Simulation summary

compound & case & theory & remark & result \\
\hline
Pca2₁ HfO$_{2}$ with 6.25% Mg on cation sites, compensated by vacancies on 3.12% of O sites & σ = 0, single SQS configuration, Hf$_{30}$Mg$_{2}$O$_{62}$ & HSE06 & - & mean static permittivity (at fixed strain) 20.4; static permittivity along the long axis a (at fixed strain) 18.0; static permittivity along b (at fixed strain) 21.2; static permittivity along the polar axis c (at fixed strain) 22.0 \\
amorphous indium gallium oxide with an atomic In:Ga ratio of 1:1 & O atom (bonded to 3 In and 1 Ga; 3.94 Å from the defect) at an O vacancy (charge +2; the missing O was bonded to 2 In and 1 Ga; nearest metals In at 2.1 Å, In at 2.7 Å, Ga at 3.0 Å, Ga at 3.1 Å and Ga at 3.2 Å) & r2SCAN & not checked against measurements; a learned potential made the glass; includes a lasting rearrangement of the glass; without the cell's charged background, about 0.2 eV higher per unit of positive charge; with the core hole its sign may differ & initial-state O 1s binding-energy shift (relative to its element's mean in the defect-free film) 0.09 eV; initial-state O 1s binding-energy shift (relative to the same atom without the defect) -0.18 eV \\